First-principles data

According to MS-PBEl, a tetragonal Pt₄AgZn₅(101) slab [P4/mmm, #123] (8.4 Å film) has a density of states N(E) averaged over approximately E_F ± 0.2 eV of 0.327 states/eV per atom.
According to r2SCAN, a monoclinic HfNb₂Mo₈(110) slab [C2/m, #12] (9.3 Å film) has a density of states N(E) averaged over approximately E_F ± 0.2 eV of 0.903 states/eV per atom.
At the HISS level, the (11-20) surface of beta-Nb2C [P-31m] (10.8 Å film) shows a density of states N(E) averaged over approximately E_F ± 0.2 eV of 0.408 states/eV per atom.
At the HSE06 level, the (11-20) surface of BaPd2Ga [R-3m] (4.4 Å film) (remark: doubtful) shows a density of states N(E) averaged over approximately E_F ± 0.2 eV of 0.543 states/eV per atom.
According to r2SCAN, rhombohedral LaRuCo₂ [R3m, #160] has a density of states N(E) averaged over approximately E_F ± 0.2 eV of 0.866 states/eV per atom, an average band velocity magnitude at E_F of 2.542 10⁵ m/s, a spin polarization ratio near the Fermi energy of -18.88 % and a largest on-site spin moment of 1.686 μ_B.
At the HSE06 level, the (11-20) surface of Zr2Pd3NiAl2 [P3m1] (4.2 Å film) shows a density of states N(E) averaged over approximately E_F ± 0.2 eV of 0.543 states/eV per atom.
At the PBEsol level, a tetragonal MgYSc(100) slab [P4/nmm, #129] (6.7 Å film) shows a density of states N(E) averaged over approximately E_F ± 0.2 eV of 1.565 states/eV per atom.
According to r2SCAN, an orthorhombic Hf₂TiN(010) slab [Immm, #71] (4.1 Å film) has a density of states N(E) averaged over approximately E_F ± 0.2 eV of 0.545 states/eV per atom.